DFT results

Si0.5Ge0.5(100)-(2×1), with one Cl on each dimer atom, one impact of a neutral 50 eV Ar atom, incident along the normal, on a line that passes 1.58 Å from Cl 1.9 Å above the top and 1.82 Å from Si 2.5 Å below the top, slab at 0 K, depths below the host's highest atom, negative above it by r2SCAN molecular dynamics (remark: one trajectory, not a mean) → instantaneous projectile kinetic energy (t = 27.4 fs) 38.67 eV, instantaneous projectile kinetic energy (t = 32.1 fs) 40.03 eV, instantaneous projectile kinetic energy (t = 61.1 fs) 11.41 eV, instantaneous projectile kinetic energy (t = 168.6 fs) 2.11 eV, instantaneous projectile kinetic energy (t = 336.6 fs) 0.76 eV, instantaneous projectile kinetic energy (t = 543.6 fs) 0.19 eV
bare Mo(110), one impact of a neutral 25 eV He atom, incident along the normal, aimed at a point 0.1 Å from the highest Mo atom, on a line that passes 0.10 Å from Mo at the top and 1.47 Å from Mo 2.1 Å below the top, slab at 0 K, depths below the host's highest atom, negative above it by r2SCAN molecular dynamics (remark: one trajectory, not a mean) → instantaneous projectile kinetic energy (t = 0.4 fs) 24.98 eV, instantaneous projectile kinetic energy (t = 2.2 fs) 24.92 eV, instantaneous projectile kinetic energy (t = 4.1 fs) 24.77 eV, instantaneous projectile kinetic energy (t = 6 fs) 22.73 eV, instantaneous projectile kinetic energy (t = 8.5 fs) 0.29 eV, instantaneous projectile kinetic energy (t = 9.6 fs) 11.66 eV
α-quartz SiO$_2$(0001) with a geminal silanol density of 9.7 nm⁻², one impact of a neutral 25 eV Ar atom, 0° incidence (along the surface normal), flight line 1.53 Å from O at the top and 1.77 Å from H 0.1 Å beneath the top, slab temperature 0 K, depth = distance below the highest host atom, negative if above by r2SCAN molecular dynamics (remark: the total energy wasn't well conserved; one trajectory, not a mean) → instantaneous projectile kinetic energy (t = 33.9 fs) 8.22 eV, instantaneous projectile kinetic energy (t = 46.9 fs) 4.38 eV, instantaneous projectile kinetic energy (t = 106 fs) 0.88 eV, instantaneous projectile kinetic energy (t = 163.2 fs) 0.80 eV, instantaneous projectile kinetic energy (t = 212.1 fs) 2.22 eV, instantaneous projectile kinetic energy (t = 248.9 fs) 2.49 eV
β-Si$_3$N$_4$(0001), bare and reconstructed, one impact of a neutral 5 eV O atom, incidence ⊥ surface, N 1.78 Å off the incident axis at depth 0.8 Å, Si 0.46 Å off it at depth 1.9 Å, slab T = 0 K, depth from the top host atom (+ below, − above) by r2SCAN molecular dynamics (remark: the total energy wasn't well conserved; one trajectory, not a mean) → instantaneous projectile kinetic energy (t = 1.1 fs) 5.18 eV, instantaneous projectile kinetic energy (t = 9.1 fs) 5.38 eV, instantaneous projectile kinetic energy (t = 16.8 fs) 5.37 eV, instantaneous projectile kinetic energy (t = 24.8 fs) 5.10 eV, instantaneous projectile kinetic energy (t = 31.3 fs) 0.22 eV, instantaneous projectile kinetic energy (t = 40.2 fs) 1.52 eV
Si(100)(2×1)-H, one H per dimer atom, with F substituted for H at 6.8 nm⁻², one impact of a neutral 25 eV Ar atom, polar angle 0°, aim 0.1 Å from highest Si, trajectory clearing F at 1.5 Å above the top by 0.59 Å and Si at the top by 0.10 Å, T$_{slab}$ = 0 K, depth origin at the host's highest atom, positive downward by r2SCAN molecular dynamics (remark: one trajectory, not a mean) → instantaneous projectile kinetic energy (t = 1.2 fs) 25.01 eV, instantaneous projectile kinetic energy (t = 7.1 fs) 24.87 eV, instantaneous projectile kinetic energy (t = 13.1 fs) 23.13 eV, instantaneous projectile kinetic energy (t = 19.7 fs) 13.82 eV, instantaneous projectile kinetic energy (t = 21.3 fs) 11.22 eV, instantaneous projectile kinetic energy (t = 30.3 fs) 6.33 eV
W(110) without adsorbates, one impact of a neutral 75 eV Ar atom, arriving at 90° to the surface plane, directed at a point 0.1 Å from the highest tungsten atom, line of approach 0.10 Å from top W and 1.48 Å from W 2.1 Å down from the top, target at 0 K, depths beneath the host's outermost atom, negative toward the vacuum by r2SCAN molecular dynamics (remark: one trajectory, not a mean) → instantaneous projectile kinetic energy (t = 21.7 fs) 19.69 eV, instantaneous projectile kinetic energy (t = 27.2 fs) 33.69 eV, instantaneous projectile kinetic energy (t = 32.3 fs) 34.61 eV, instantaneous projectile kinetic energy (t = 37.3 fs) 34.82 eV, instantaneous projectile kinetic energy (t = 42.3 fs) 34.83 eV